Computed values

Crystal, Functional, Remark, Theoretical band gap energy by the Tauc method [eV]
amorphous Ge39Te40Se21, r2SCAN with HSE06's shift, "a learned potential made the glass; this method failed a lab check: Tauc gap, between like materials", 0.614